{"compound": "the gas-phase ion-pair formation e⁻ + AsH2Me → AsH2⁻ + CH3⁺ + e⁻", "method": "B2GP-PLYP-D3(BJ)//ωB97X-D3(BJ)", "remark": "not checked against measurements", "0 K thermochemical limit for the reaction [eV]": 11.23}
{"compound": "O* on Si-terminated CoSi₂(111)", "system": "10.1 O/nm² adlayer (5 per cell), weakest-bound atom in its most stable position, in the presence of the other adatoms", "method": "rev-vdW-DF2", "remark": "the layer reconstructs the surface, and other reconstructions may be lower; metastable, as a structure with a displaced host atom lies lower", "height of the oxygen atom over the uppermost atoms of the pristine surface [Å]": 0.82, "shortest O–Si distance [Å]": 1.70, "distance from O to its nearest O neighbor in the adlayer [Å]": 2.56, "Bader effective charge of O [e]": -1.48}
{"compound": "breaking of the Ge-O bond in a cluster model of GeO₂, Ge(OH)F₂-OGe(OH)₃, on reaction with F⁻ in the aqueous phase", "system": "1 M etchant, 3 more waters treated explicitly, associative channel", "method": "ωB97M-V/SMD//B3LYP-D4", "remark": "this method missed its lab check; in ωB97M-V/SMD it lies below a neighboring minimum, so is no barrier from that side", "Gibbs free energy of the first transition state (Ge-F bond formation) relative to the separated reactants at 25 °C [kJ mol⁻¹]": 4.5}
{"compound": "single Na atom on freestanding pristine monolayer 1H-WS₂", "method": "HSE06+rVV10 on r2SCAN+rVV10 geometries", "remark": "not checked against measurements", "energy barrier for passing through the monolayer from the landing site [eV]": 8.84}
{"compound": "low-density a-InGaZnO₄ (ρ = 4.75 g/cm³)", "system": "In atom (bonded to 4 O; 3.74 Å from the defect) at an O vacancy holding one H (charge -1; as H on metal; the missing O was bonded to 1 Ga and 3 Zn; nearest metals Ga at 1.7 Å, Zn at 1.8 Å, Zn at 2.1 Å, Ga at 3.7 Å and In at 3.7 Å)", "method": "r²SCAN", "remark": "not checked against measurements; a learned potential made the glass; it may ionize in a larger cell; metals trap two of the electrons, and in HSE06 such forms are almost never as stable as charge +1; without the cell's charged background, about 0.2 eV higher per unit of positive charge; with the core hole its sign may differ", "initial-state indium 1s core-electron binding energy minus its mean value in the film without defects [eV]": 0.34, "initial-state In 1s core-level binding energy shift relative to the same atom in the defect-free structure [eV]": 0.12}
{"compound": "polar orthorhombic (Pca21) ZrO2 with Ga on 12.5% of the cation sites and Ta on 12.5% of the cation sites", "system": "stress-free, one quasi-random Zr24Ga4Ta4O64 cell, uniform polarization reversal through the tetragonal structure", "method": "r2SCAN+rVV10", "remark": "not checked against measurements; the reversed state isn't stable", "kinetic barrier to reach the tetragonal polymorph [meV per formula unit]": 4.1}
{"compound": "Al(N(CH3)2)2I adsorbed on Al-terminated θ-CuAl2(001)", "method": "rev-vdW-DF2", "ΔE_ZPE,ads [eV]": 0.06, "change in work function due to adsorption of one adsorbate per 1.46 nm² [eV]": -0.16, "largest harmonic frequency of the adsorbed species [cm⁻¹]": 3030}
{"compound": "Ni/Si-terminated NiSi(111) with one Ni atom 0.5 Å below the surface replaced by Si", "system": "shortest axis b, longest axis c", "method": "rev-vdW-DF2", "remark": "this method missed its lab check on pure metals; a host atom moved far off its site", "E_f(Si_Ni) vs. solid Si and FM bulk Ni [eV]": 0.88, "segregation energy relative to the equivalent site 4.0 Å below the surface (negative if this site is favored) [eV]": -1.51}
{"compound": "α-Al₂O₃", "space_group": "R-3c, no. 167", "system": "vacancy–vacancy complex (V_O–V_O), charge +1, spin 1/2, about Ci symmetry, nucleus: Al with 5 O at 1.80 to 1.97 Å, 2.92 Å from the atom with the most spin, mean of 2 alike", "method": "HSE06", "remark": "the isotropic part lacks core polarization", "smallest-magnitude principal value of the ²⁷Al hyperfine tensor [MHz]": 21.9, "intermediate-magnitude principal component of A(²⁷Al) [MHz]": 22.0, "²⁷Al principal hyperfine constant A_ii (largest in magnitude) [MHz]": 36.4}
{"compound": "gaseous Zr(NEtMe)", "system": "name: (ethylmethylamido)zirconium", "method": "B2GP-PLYP-D3(BJ)//ωB97X-D3(BJ)", "remark": "a ground state's spin is unsure", "electronic energy difference E(quartet) − E(doublet) [eV]": 0.30}
{"compound": "clean Ge(001)-2×1, strained by +1.5% in its plane", "system": "reaction Si2H6(g) → SiH3* + SiH3* (dissociative adsorption; the two halves go to facing atoms of two dimer rows) at whichever two nearby dimer atoms give the lowest path (bare Ge and bare Ge), 2.64 nm² cell", "method": "r2SCAN+rVV10", "zero-point energy correction to the activation energy from the adsorbed state [eV]": -0.05, "zero-point vibrational contribution to the energy of the activated complex, relative to the separated reactants [eV]": -0.03, "ΔE_ZPE of adsorption, prior to reaction [eV]": 0.03}
{"compound": "Ti:HfO₂ in the non-polar Pbcn phase, 6.25% Ti on cation sites", "system": "on a (111) polar-phase template at +3% epitaxial strain, in its own energetically favored orientation, one Hf₃₀Ti₂O₆₄ quasirandom configuration", "method": "r2SCAN+rVV10", "remark": "not checked against measurements", "shortest edge length of the pseudo-cubic unit cell [Å]": 4.977, "middle pseudocubic lattice parameter [Å]": 5.177, "longest pseudocubic axis [Å]": 5.563}
{"compound": "aqueous half-reaction [Ru(OH)4(H2O)2] + H⁺ + e⁻ ⇌ [Ru(OH)3(H2O)3]", "method": "ωB97M-V/SMD//B3LYP-D4 with no outer waters", "remark": "this method missed its lab check; the method's mean absolute error on like measurements is 0.49 V", "standard-state reduction potential referenced to SHE [V]": 0.75}
{"compound": "ZnO (P63mc) with Al on 6.25% of the Zn sites (2.6×10²¹ cm⁻³)", "system": "periodic array of neutral dopants, at the undoped r2SCAN lattice, no spin-orbit coupling", "method": "r²SCAN", "remark": "the same calculation in HSE06 missed its lab check", "theoretical doped-minus-undoped band gap difference using the host-like band edges [eV]": -0.078}
{"compound": "SiO₂/4H-SiC(11-20)", "system": "C atom (bonded to 1 O at 1.45 Å and 3 Si at 1.86 to 1.92 Å; 2.2 Å from the defect's centre; 0.7 Å into the 4H-SiC from the interface) at a Si dangling bond (backed by three C) with added F (charge 0; 0.2 Å into the 4H-SiC from the interface) in a stack", "method": "PBEsol ΔSCF on HSE06 geometries", "remark": "atoms' shifts narrowly missed their lab check; one small model of the interface", "E_B(C 1s) − ⟨E_B⟩(C 1s inside defect-free 4H-SiC) [eV]": 1.61, "initial-state contribution to the C 1s core-level shift relative to the mean line position inside defect-free 4H-SiC [eV]": 1.28, "core-hole screening component of the carbon 1s XPS shift from the mean peak position inside the 4H-SiC without the defect [eV]": 0.33}
{"compound": "the reaction Sc(cyclo[CCHCHCHCH])* → Sc* + cyclo[CCHCHCHCH]* on Al/Sc-terminated Al3Sc(111) precovered with 13.8 Al per nm²", "system": "1.16 nm² cell", "method": "r2SCAN+rVV10//rev-vdW-DF2", "remark": "the same calculation in rev-vdW-DF2 missed its lab check on clean surfaces' barriers; DFT didn't follow the whole path", "activation energy of the reverse reaction from the separately adsorbed products [eV]": 0.34, "ΔE_a,app (covered − clean), with gas-phase reference states [eV]": 0.75}
{"compound": "the aqueous cleavage of the Si-O bond of Si(OH)3-OB(OH)3⁻ (a cluster model of borosilicate glass) by HF with H3O⁺", "system": "3 further explicit waters, etchant at 1 mol/L, its parts already together, associative path", "method": "LC-ωPBE-D3(BJ)/SMD//B3LYP-D4", "remark": "this method missed its lab check; the change with temperature is unreliable", "log10 of the pseudo-first-order Eyring rate constant per bond in s⁻¹ at 80 °C and 1 mol/L preassociated etchant": 5.2}
{"compound": "the reaction Co(tmeda)Cl2* → CoCl2* + tmeda* on Co(0001)", "system": "tmeda: tetramethylethylenediamine", "method": "harmonic transition-state theory on RPBE//rev-vdW-DF2", "remark": "a bond is so stretched that an adsorbate may be little more than its pieces; a lower path, on which other bonds change too, may exist; the barrier may be far too high, as the path may not begin at the reactant's lowest pose; it probably has a faster way to split; only an estimate, as no saddle converged", "200 °C forward rate constant, log10(k/s⁻¹)": -10.3, "300 °C forward rate constant, log10(k/s⁻¹)": -6.4, "400 °C forward rate constant, log10(k/s⁻¹)": -3.6}
{"compound": "HfO₂ in non-crystalline form", "system": "reaction Hf-O + HBr → Hf-Br + H-O of one molecule with one Hf-O bond, one scissile bond of 1.92 Å selected for a low-lying transition state, with 7 O around the target Hf and 2 Hf around the leaving O, whose other bond is at 113° to it", "method": "r2SCAN on r2SCAN+rVV10 geometries", "remark": "the same calculation in r2SCAN+rVV10 missed its lab check on reaction energies; a learned potential made the glass; other bonds change too; the search is unsure in glasses with a metal; the molecule falls apart with no barrier; the attacked bond doesn't fully break", "ΔE_rxn (vs. free molecule + empty glass, negative = favourable) [eV]": 0.26}
{"compound": "a-SiO₂ slab with 4.1 surface OH per nm²", "system": "tetrakis(dimethylamido)zirconium adsorbed on a full inhibitor layer of acetic acid (bound by AcOH + OH* → C2H3O2* + H2O; 3.4 per nm²), less one molecule per cell,, 1.45 nm² supercell", "method": "transition-state theory on ωB97M-V//r2SCAN+rVV10", "remark": "not checked against measurements; one patch of a glass that a learned potential made; the slab has a lower form; with estimated vibrations", "log10 of the first-order rate constant for molecular desorption in s⁻¹ at 150 °C": 10.7, "log10 of the first-order rate constant for molecular desorption in s⁻¹ at 250 °C": 12.9}
{"compound": "3C-SiC", "space_group": "F-43m", "system": "interstitial Ar, in the lowest form on its migration path", "method": "PBEsol", "remark": "not checked against measurements", "relaxation volume in charge state 0 [Å³]": 18.3}
{"compound": "interstitial F in non-crystalline Ga-Zn oxide of metal ratio Ga:Zn = 5:1", "system": "defect charge -1, fluoride anion with Ga–F bonds of 1.98 Å and 2.06 Å", "method": "r²SCAN", "remark": "a learned potential made the glass", "highest local vibrational mode frequency of the defect (harmonic, frozen host) [cm⁻¹]": 382, "QTAIM charge of that F atom [e]": -0.80}
{"compound": "Si(100)-(2×1), with one OH and one H on each dimer, and every OH on the same side of the row", "system": "O atom (bonded to C and Hf; accepting an H bond from O; one of 4 alike) of intact adsorbed Hf(OMe)4, coverage 0.85 per nm²", "method": "HSE06 ΔSCF on r2SCAN+rVV10 geometries", "remark": "its lab check passed, but had no case like this", "O 1s XPS peak position on a binding-energy scale zeroed at the adsorbate-free surface's vacuum level and calibrated with one measured line [eV]": 535.93}
{"compound": "reaction Al(CH3CH(CH2)CH3)3(g) + RuO4(g) → RuAl(s) + 3/2 CH3CH(CH3)CH3(g) + 3/2 CH3C(CH2)CH3(g) + 2 O2(g)", "method": "CCSD(T) with measured sublimation enthalpies and rev-vdW-DF2's formation energy of the solid", "ΔH_rxn(298 K) [eV]": 0.96}
{"compound": "H2O adsorbed on AlN(0001), with three F for every four top Al atoms", "system": "coverage 1.00 per nm², intact", "method": "RPBE-D3//r2SCAN+rVV10", "remark": "not checked against measurements; the slab has an unscreened polarization field; a bond of the surface opens", "adsorption energy E_ads (negative = exothermic) [eV]": -1.98}
{"compound": "one N atom replacing one O atom in amorphous In-Ga-Zn oxide (In:Ga:Zn atomic ratio 1:2:1)", "system": "mean across sites", "method": "HSE06 (relaxed in HSE06)", "remark": "a learned potential made the glass; not checked against measurements, and a related check on crystals missed", "transition level ε(+/0) measured down from the CBM [eV]": 1.03, "transition level ε(0/−) measured down from the CBM [eV]": 0.99, "transition level ε(+/−) measured from the VBM [eV]": 1.78, "transition level ε(+/0) measured from the VBM [eV]": 1.74, "transition level ε(0/−) measured from the VBM [eV]": 1.79}
{"compound": "a-In–Ga–Zn–O with cation ratio In:Ga:Zn = 2:1:2", "system": "O atom (neighbours Ga at 1.79 Å (which has 4 O), In at 2.10 Å (5 O), In at 2.10 Å (5 O); 2.12 Å from the defect) at an O vacancy (charge +1; the missing O was bonded to 2 In, 1 Ga and 1 Zn; nearest metals Zn at 1.9 Å, In at 2.2 Å, Ga at 2.4 Å, In at 2.6 Å and Zn at 3.1 Å)", "method": "HSE06 on r2SCAN geometries", "remark": "a learned potential made the glass; it may ionize in a larger cell; this form is never the stable one in HSE06", "site-projected s spin magnetisation (PAW sphere) [electrons]": 0.006, "p contribution to the atom's net spin in its projector augmented-wave (PAW) sphere [electrons]": 0.028}
{"compound": "the gas-phase dissociation SnEt2Cl → SnEt2 + Cl", "method": "r2SCAN-D4//ωB97X-D3(BJ)", "remark": "not checked against measurements", "bond dissociation energy (BDE) at 0 K [eV]": 3.28}
{"compound": "reaction MoH2(Cp)* → MoH(Cp)* + H* on Mo(110)", "method": "harmonic transition-state theory on rev-vdW-DF2", "remark": "this method missed its lab check on barriers", "200 °C forward rate constant, log10(k/s⁻¹)": 9.8, "300 °C forward rate constant, log10(k/s⁻¹)": 10.4, "400 °C forward rate constant, log10(k/s⁻¹)": 10.9, "log10 of the site-normalized backward rate constant in s⁻¹ at unit coverages, 300 °C": 8.5}
{"compound": "RhH(PF₃)₄ adsorbed on Si-terminated MnP-type RhSi(011) (axes b < a < c)", "method": "rev-vdW-DF2", "remark": "this method missed its lab check on binding energies", "Gibbs free energy change on adsorption (harmonic) at 200 °C and 10 Pa [eV]": 0.72, "Gibbs free energy change on adsorption (harmonic) at 300 °C and 10 Pa [eV]": 0.99, "Gibbs free energy change on adsorption (harmonic) at 400 °C and 10 Pa [eV]": 1.26}
{"compound": "amorphous InGaO_x (In/Ga = 1/2)", "system": "O atom (bonded to 1 In and 2 Ga; 3.05 Å from the defect) at an O vacancy (charge +2; the missing O was bonded to 2 In and 1 Ga; nearest metals Ga at 2.1 Å, In at 2.4 Å, In at 2.7 Å, Ga at 3.0 Å and Ga at 3.4 Å)", "method": "r²SCAN", "remark": "such values missed their lab check; a learned potential made the glass", "C_Q(¹⁷O) [MHz]": 6.12, "asymmetry parameter η of the electric field gradient tensor": 0.81}
{"compound": "a free-standing (101) film of 5 cation layers cut from tetragonal (P42/nmc) ZrO2", "system": "indexed on a 3.6 × 3.6 × 5.2 Å cell, with 1 NH3 taken up on each face per 45 Å² cell", "method": "one-shot HSE06 on r2SCAN+rVV10 orbitals and geometries", "remark": "not checked against measurements; sensitive to the arrangement of H; the k-mesh can miss a band edge", "E_vac − E_CBM(bulk) averaged over both faces [eV]": 1.06}